According to r²SCAN, ScNi8In3 [P3m1] has a D(EF) of 0.80 per eV per atom. According to r²SCAN, Co2ZnSn [Fm-3m] has a D(EF) of 0.40 per eV per atom. At the r²SCAN level, SrScMg4 [F-43m] shows a D(EF) of 0.72 per eV per atom. At the r²SCAN level, zirconium platinum germanide (ZrPt7Ge2) [#139] shows a D(EF) of 0.25 per eV per atom. At the r²SCAN level, HfIrAl2 intermetallic [#63] shows a D(EF) of 0.40 per eV per atom. According to r²SCAN, Zr3PdCu2Al3 intermetallic [#189] has a D(EF) of 0.44 per eV per atom. According to r²SCAN, La2Pd4GaAl3 intermetallic [#115] has a D(EF) of 0.68 per eV per atom. According to r2SCAN+rVV10, C [#166] has a D(EF) of 0.011 per eV per atom. At the r2SCAN+rVV10 level, CeAgI6 [P-1] shows a D(EF) of 0.24 per eV per atom. At the r²SCAN level, Ti3Ta3Pt2 [Pmm2] shows a D(EF) of 0.45 per eV per atom. According to r²SCAN, nickel indium arsenide (Ni2InAs) [#57] has a D(EF) of 0.55 per eV per atom. At the r²SCAN level, Ba5Zn2Sn intermetallic [#140] shows a D(EF) of 0.67 per eV per atom.